Co2AlGe2 (P-3m1) | r2SCAN meta-GGA | G-modulus 74.4 GPa | Young's modulus 192 GPa | Poisson coefficient 0.29 | volumetric mass density 7.28 g/cc | bulk modulus under hydrostatic loading 148 GPa | universal anisotropy index A^U 0.40
Y5GaS5 (C2/m) | r2SCAN meta-GGA | G-modulus 45.1 GPa | Young's modulus 111 GPa | Poisson coefficient 0.23 | volumetric mass density 4.21 g/cc | bulk modulus under hydrostatic loading 67.4 GPa | universal anisotropy index A^U 0.56